Computed values

When interstitial H near the interface of Al2O3 on Si(001) (0.1 Å into the Si from interface 1, the upper (001) face of Si against Al2O3, bonded to 1 O at charge +1, bonded to 1 Si at charge -1) is calculated with DFT-HSE06 (remark: one site in one model; this method missed its lab check; includes rebonding), the ε_vert(0→+1) − EV(Si) is 0.21 eV, the energy gained by relaxing the defect in charge state +1 from the geometry of charge state 0 is 0.40 eV and the mass-weighted distortion ΔQ (+1/0) is 7.5 amu^½ Å.

We ran DFT-HSE06 on an interstitial Fe defect in the near-interface region of model 2 of the SiO2/Si(001) stack (1.5 Å into Si, measured from interface 1, 4 O bonds (q = +2), 6 Si bonds (q = -2)) (remark: one site in one model; one charge is only metastable; includes a wider rearrangement of the stack; the defect moves or rebonds away from this site; includes rebonding) and found that its ε_vert(-1→0) − EV(Si) is 0.99 eV, its energy gained by relaxing the defect in charge state 0 from the geometry of charge state -1 is 0.77 eV and its mass-weighted distortion ΔQ (0/-1) is 16.0 amu^½ Å.

When near-interface H interstitial in Si3N4/Si(111) (amorphous Si3N4 layer, 0.6 Å away from interface 1, bonded to 1 nitrogen when the charge is +1 and to 1 silicon when it is -1) is calculated with DFT-HSE06 (remark: one site in one model; a metastable level; its rebonding leaves an atom further out short of a bond; this method missed its lab check; includes rebonding), the ε_vert(0→-1) − EV(Si) is 1.06 eV, the energy gained by relaxing the defect in charge state -1 from the geometry of charge state 0 is 0.44 eV and the mass-weighted distortion ΔQ (0/-1) is 2.5 amu^½ Å.